{"formula": "AgInSe2O8", "sg": "C2/m", "xc": "evGW0@PBEsol", "calculated widest gap near the Fermi level [eV]": 4.125, "calculated gap between filled and empty levels [eV]": 4.125}